crystal; space group; theory; result
intermetallic HfMo2; I4/mmm, tetragonal; r²SCAN; "mean Bader atomic volume of hafnium 14.8 Å^3; mean Bader atomic volume of molybdenum 18.5 Å^3"
K3Sc(BO3)2; P-3m1; r²SCAN; "mean Bader atomic volume of potassium 19.1 Å^3; mean Bader atomic volume of scandium 8.5 Å^3; mean Bader atomic volume of boron 1.7 Å^3; mean Bader atomic volume of oxygen 16.1 Å^3"
intermetallic ScNi4In; F-43m, cubic; r²SCAN; "mean Bader atomic volume of scandium 10.3 Å^3; mean Bader atomic volume of nickel 13.1 Å^3; mean Bader atomic volume of indium 17.0 Å^3"
RbCu2ICl2; P21/m; r²SCAN+rVV10; "mean Bader atomic volume of rubidium 27.2 Å^3; mean Bader atomic volume of copper 13.2 Å^3; mean Bader atomic volume of iodine 41.7 Å^3; mean Bader atomic volume of chlorine 29.5 Å^3"
F3 Fe1 H9 N3; P2_1/c, monoclinic; r²SCAN+U+rVV10; "mean Bader atomic volume of iron 7.7 Å^3; mean Bader atomic volume of nitrogen 16.1 Å^3; mean Bader atomic volume of hydrogen 3.0 Å^3; mean Bader atomic volume of fluorine 15.7 Å^3"
PbAc2S4 (lead actinium sulfide); I-42d, tetragonal; r²SCAN+rVV10; "mean Bader atomic volume of lead 23.5 Å^3; mean Bader atomic volume of actinium 23.6 Å^3; mean Bader atomic volume of sulfur 27.7 Å^3"
CrRh3Se4 (chromium rhodium selenide); P-43m, cubic; r²SCAN; "mean Bader atomic volume of chromium 10.5 Å^3; mean Bader atomic volume of rhodium 20.1 Å^3; mean Bader atomic volume of selenium 26.0 Å^3"
Al2 Mg1 Se2 Te2; P1, triclinic; r²SCAN+rVV10; "mean Bader atomic volume of magnesium 7.3 Å^3; mean Bader atomic volume of aluminum 7.3 Å^3; mean Bader atomic volume of tellurium 48.5 Å^3; mean Bader atomic volume of selenium 40.9 Å^3"
Cs2Np2O7; C2/m; r²SCAN+U; "mean Bader atomic volume of cesium 34.6 Å^3; mean Bader atomic volume of neptunium 14.8 Å^3; mean Bader atomic volume of oxygen 16.3 Å^3"
Ag2TiF6 (silver titanium fluoride); P4_2/mnm, tetragonal; r²SCAN; "mean Bader atomic volume of silver 20.4 Å^3; mean Bader atomic volume of titanium 6.5 Å^3; mean Bader atomic volume of fluorine 15.0 Å^3"
Br1 I2 Tl3; Immm, orthorhombic; r²SCAN+rVV10; "mean Bader atomic volume of thallium 33.5 Å^3; mean Bader atomic volume of iodine 49.6 Å^3; mean Bader atomic volume of bromine 40.0 Å^3"
Eu4N2HBr; R-3m; r²SCAN; "mean Bader atomic volume of europium 20.3 Å^3; mean Bader atomic volume of nitrogen 17.2 Å^3; mean Bader atomic volume of hydrogen 12.1 Å^3; mean Bader atomic volume of bromine 30.7 Å^3"
ScHf5Si4; P4/m; r²SCAN; "mean Bader atomic volume of scandium 11.7 Å^3; mean Bader atomic volume of hafnium 16.4 Å^3; mean Bader atomic volume of silicon 21.8 Å^3"
intermetallic NbMnRuSn; F-43m, cubic; r²SCAN; "mean Bader atomic volume of niobium 14.8 Å^3; mean Bader atomic volume of manganese 12.6 Å^3; mean Bader atomic volume of ruthenium 19.0 Å^3; mean Bader atomic volume of tin 18.3 Å^3"
Sr2P2Se6; R-3; r²SCAN+rVV10; "mean Bader atomic volume of strontium 21.2 Å^3; mean Bader atomic volume of phosphorus 15.0 Å^3; mean Bader atomic volume of selenium 34.7 Å^3"
CuBr3 (copper bromide); P-1, triclinic; r²SCAN+rVV10; "mean Bader atomic volume of copper 12.2 Å^3; mean Bader atomic volume of bromine 31.4 Å^3"
C6H2Cl4; P21/c; r²SCAN+rVV10; "mean Bader atomic volume of carbon 9.6 Å^3; mean Bader atomic volume of hydrogen 6.2 Å^3; mean Bader atomic volume of chlorine 28.3 Å^3"
intermetallic YNi4Sn; Cmmm, orthorhombic; r²SCAN; "mean Bader atomic volume of yttrium 14.9 Å^3; mean Bader atomic volume of nickel 13.9 Å^3; mean Bader atomic volume of tin 19.6 Å^3"
Cs2Cu2F7; C2/m; r²SCAN; "mean Bader atomic volume of cesium 33.4 Å^3; mean Bader atomic volume of copper 8.6 Å^3; mean Bader atomic volume of fluorine 14.7 Å^3"
La2CuN (lanthanum copper nitride); Cmcm, orthorhombic; r²SCAN; "mean Bader atomic volume of lanthanum 23.1 Å^3; mean Bader atomic volume of copper 23.9 Å^3; mean Bader atomic volume of nitrogen 15.6 Å^3"
PdRh2S4 (palladium rhodium sulfide); Fd-3m, cubic; r²SCAN; "mean Bader atomic volume of palladium 19.8 Å^3; mean Bader atomic volume of rhodium 13.8 Å^3; mean Bader atomic volume of sulfur 18.5 Å^3"
intermetallic CeAgAl3; I4mm, tetragonal; r²SCAN; "mean Bader atomic volume of cerium 22.6 Å^3; mean Bader atomic volume of silver 30.5 Å^3; mean Bader atomic volume of aluminum 16.6 Å^3"
intermetallic CuZn6Al2; C2/m, monoclinic; r²SCAN; "mean Bader atomic volume of copper 16.3 Å^3; mean Bader atomic volume of zinc 15.9 Å^3; mean Bader atomic volume of aluminum 12.6 Å^3"
SrGe (strontium germanide); Cmcm, orthorhombic; r²SCAN; "mean Bader atomic volume of strontium 21.7 Å^3; mean Bader atomic volume of germanium 36.0 Å^3"